## AlGa$_{2}$PSb$_{2}$ [I$\bar{4}$m2, #119], neutral Sb$_{\mathrm{Ga}}$, 30-atom supercell
HSE06 results
calculated width of the largest electronic gap close to E$_{F}$: 0.849 eV
calculated highest occupied to lowest unoccupied eigenvalue gap: 0.849 eV

## Sn$_{3}$Ca$_{2}$O$_{8}$ [C2/m, #12]
HSE06 results
calculated width of the largest electronic gap close to E$_{F}$: 4.372 eV
calculated highest occupied to lowest unoccupied eigenvalue gap: 4.372 eV

## Al$_{5}$N$_{3}$O$_{3}$ [Pmm2, #25]
DD-r2SCANH results
calculated width of the largest electronic gap close to E$_{F}$: 6.647 eV
calculated highest occupied to lowest unoccupied eigenvalue gap: 6.647 eV

## OsCsNO$_{3}$ [Pnma, #62], Cl$_{\mathrm{O}}$ (3-fold site), 1 of 12 replaced
HSE06 results
calculated width of the largest electronic gap close to E$_{F}$: 2.003 eV
calculated highest occupied to lowest unoccupied eigenvalue gap: 1.981 eV
net μ$_{spin}$ per cell: 1 Bohr magnetons
maximum local spin moment: 0.322 Bohr magnetons